YCo4C4 (P42/nmc) was studied in DFT (PBE), where its total magnetic moment per atom equals 0.00 μB per atom.